Computed values

According to MACE-MPA-0 (machine-learned potential), SrScPd₂Al (space group I-4m2, #119) has a bulk modulus of 58 GPa.
At the PET-OMat-S (machine-learned potential) level, LuIrF₆ (space group R-3, #148) shows a bulk modulus of 19 GPa.
At the PBEsol level, Cs₂BaSn₂Te₄ (space group C2/m, #12) shows a bulk modulus of 18 GPa.
According to PET-OMat-S (machine-learned potential), Zr₂Pt₂GeSi (space group R3m, #160) has a bulk modulus of 151 GPa.
At the PBEsol level, Cu₂CdGeS₂Se₂ (space group Fmm2, #42) shows a bulk modulus of 73 GPa.
At the PET-OMAD-S (machine-learned potential) level, CdHg5Se3Te3 (space group P3m1) shows a bulk modulus of 44 GPa.
At the PBEsol level, ZrCo₄Cu (space group F-43m, #216) shows a bulk modulus of 187 GPa.
At the PBEsol level, AgFeSb (space group P4/nmm) shows a bulk modulus of 99 GPa.
According to PET-OMat-S (machine-learned potential), ZrTiAg (space group I4mm) has a bulk modulus of 100 GPa.
According to PET-MAD-S 1.6 (machine-learned potential), AlB3P2Sb2 (space group Cmm2) has a bulk modulus of 102 GPa.
According to HSE06, Ba4SiGe3O12 (space group P1) has a bulk modulus of 53 GPa.
At the PBEsol level, Ag₂ZnAsS₄ (space group I-42m, #121) shows a bulk modulus of 67 GPa.
According to HSE06, Sr₂Ag₂Al (space group Immm, #71) has a bulk modulus of 37 GPa.
According to PBEsol, RbInSbH (space group P3m1) has a bulk modulus of 22 GPa.
At the PBEsol level, B₂NP (space group P-4m2, #115) shows a bulk modulus of 232 GPa.
According to PBEsol, FrCs4HBr4 (space group I4/m) has a bulk modulus of 11 GPa.